Simulation summary

DFT-PBE predicts that the (11-20) surface of SnGeSTe [R3m] (8.2 Å film) (remark: doubtful: it includes the strain energy of another functional's geometry) has a surface formation energy of 0.16 J m-2. PET-OMAD-S (machine-learned potential) gives the (10-10) hexagonal zinc sulfide surface (9.8 Å thick) a surface formation energy of 0.46 J m-2. DFT-PBEsol gives the (110) Ti2ZnSn surface [Pmmm] (9.5 Å thick) a surface formation energy of 1.39 J m-2. SevenNet-l3i5 (machine-learned potential) predicts that the (100) IrCoNiSi6 surface [I4mm] (5.7 Å thick) has a surface formation energy of 1.41 J m-2.